Computed values

SCAN+rVV10 predicts that SnPb2Se3 (010) [Cmmm] (9.1 Å film) (remark: doubtful: it includes the strain energy of another functional's geometry) has a surface energy of 0.4 J/m2.
GGA-PBEsol gives the (100) surface of RuIr4 [I4/m] (15.1 Å film) a surface energy of 3.8 J/m2.
r²SCAN predicts that CdTlSb (010) [Pnma] (7.4 Å film) has a surface energy of 0.3 J/m2.
SevenNet-l3i5 (machine-learned potential) gives beta-MoGe2 (100) [I4/mmm] (6.6 Å film) a surface energy of 1.3 J/m2.
GGA-PBEsol predicts that Ru4VSc3 (110) [P4/mmm] (10.9 Å film) has a surface energy of 2.2 J/m2.
r2SCAN+rVV10 predicts that AlGa3SeTe5 (010) [Cm] (6.2 Å film) has a surface energy of 0.5 J/m2.
PET-OMAD-S (machine-learned potential) gives Zr2Y3CaN6 (100) [C2/m] (21.3 Å film) a surface energy of 1.3 J/m2.
PET-OMat-S (machine-learned potential) predicts that IrTa (100) [I41/amd] (9.7 Å film) has a surface energy of 2.8 J/m2.
r²SCAN predicts that the (110) surface of Y2V2O7 [C2/m] (10.7 Å film) has a surface energy of 1.0 J/m2.
HSE06 gives Zn4Rh2Y (100) [P42/mnm] (14.7 Å film) (remark: doubtful: it includes the strain energy of another functional's geometry) a surface energy of 1.5 J/m2.
r²SCAN predicts that HfCu2S3 (010) [P21/m] (9.1 Å film) has a surface energy of 0.6 J/m2.
MACE-MPA-0 (machine-learned potential) gives Bi5Sn2Sr4 (001) [P2/m] (9.9 Å film) a surface energy of 0.4 J/m2.